Compound & Space group & Theory & Result \\
\hline
rhombohedral Au₃Na₂Ge & R3̄m & the Boltzmann equation for a metal (r2SCAN, scaled by Ziman's formula, with PBEsol's spin-orbit correction) & ρph(77 K) from Ziman's resistivity formula 3.55 μΩ cm \\
ScPtP & Pnma & r2SCAN & shear modulus of elasticity 69 GPa; E 179 GPa \\
tetragonal VBO₄ & I4̄ & HSE06 & calculated min. direct gap 4.50 eV \\
hexagonal Au₂Sb₃ & P6₃/mmc & r2SCAN+D4 & incompressibility 82 GPa \\